Task: estimate the r²SCAN result for HfNb2N3 (I4/mmm) (lattice fixed to that of HfZr2N3).
Answer: density of states within about 0.2 eV of the Fermi level 0.371 states/eV per atom

Task: estimate the GGA-PBEsol result for FePt2Ni3 (P4/mmm) (+1% biaxial strain parallel to (001)).
Answer: calculated band gap 0.00 eV

Q: What does r²SCAN give for ScIn2AlO6 (R3)?
A: The calculated smallest direct gap is 3.680 eV.

As measured, CaTiO3 (perovskite, Pnma) has an electronic permittivity of 6.3, a refractive index of 2.34 (mean index) and a size of the birefringence of 0.017 (at 589 nm).
Q: What does GGA-PBE give for cubic perovskite CaTiO3?
A: The lowest optical phonon at the zone centre (negative if imaginary) is -144.9 cm⁻¹, the mean electronic relative permittivity is 6.288, the long-wavelength refractive index (mean over directions) is 2.508 and the birefringence (extraordinary less ordinary index) is 0.000.

Task: estimate the PET-MAD-S 1.6 (machine-learned potential) result for AgIn (R-3m) (+2% biaxial strain parallel to (0001)).
Answer: volume 21.0 Å³ per atom

Task: estimate the r²SCAN+D3(BJ) result for Ga3PAs2 (P3m1).
Answer: calculated band gap 1.02 eV

Task: estimate the GGA-PBEsol result for VNbC2 (R-3m).
Answer: density of states within about 0.4 eV of the Fermi level 0.439 states/eV per atom

Q: What does HSE give for Cd2SnZnO4 (P4mm) (remark: doubtful: the step to a band edge, which was taken from another method's bands, may not hold here)?
A: The calculated band gap is 0.69 eV.

Task: estimate the r²SCAN result for AgBiI4 (Imma) (+1.5% [100]/[001] shear strain) (remark: doubtful).
Answer: hole mass (harmonic mean over directions) 1.209 m_e

Task: estimate the PBE0@PBE result for Rb2PtCl6 (Fm-3m) (lattice fixed to that of K2PtCl6).
Answer: calculated band gap 3.87 eV

Task: estimate the HSE result for SnSi3O8 (P3).
Answer: calculated smallest direct gap 5.188 eV

Q: What does WC give for KLaCr2O6 (P4/mmm) (remark: doubtful)?
A: The spin polarisation near the Fermi level is 99.92 %.

Task: estimate the GGA-PBE result for MnCoPtNi9 (P4mm).
Answer: net magnetic moment 0.92 μB per atom

Task: estimate the revPBE result for HfZrO4 (P-4m2).
Answer: calculated smallest direct gap 4.351 eV

Q: What does DFT-LDA give for MgNi2O4 (Fd-3m)?
A: The calculated band gap is 0.00 eV.

Q: What does r²SCAN give for Cd2Zn2Se3Te (Cm) (-1.5% biaxial strain parallel to (001))?
A: The lattice constant a is 15.40 Å, the lattice constant b is 4.162 Å, the lattice constant c is 7.434 Å, the density is 5.595 g/cm³, the mean distance to the nearest neighbour is 2.538 Å and the shortest distance from Zn to its first shell of neighbours is 2.474 Å.